First-principles data

Compound	Space group	Case	Functional	Remark	Hole effective mass m_h* harmonically averaged over directions [mₑ]
Ba2HfZrO6	P4/mmm, no. 123	-2.4% biaxial strain in the (110) plane	PBE	-	1.242
SrAl2ZrO6	Imm2	-	PBEsol	doubtful	1.239
PbLa2SnO6	R3, no. 146	-	PBEsol	-	1.990
HgMg2SeTe2	I-4m2, no. 119	-	LDA	-	0.228